DFT results

DFT-LDA gives a neutral vacant Ga site (6-fold site) in monoclinic AlGaO₃ in Cm (30-atom host supercell, chemical potentials taken from the elemental phases) (remark: doubtful: it includes the strain energy of another functional's geometry) a defect formation enthalpy ΔHf of 10.1 eV. GGA-PBEsol predicts that neutral O in an interstitial position in rhombohedral TiTaSi₂ in R3̄m (28-atom host supercell, chemical potentials taken from the elemental phases) has a defect formation enthalpy ΔHf of -0.3 eV.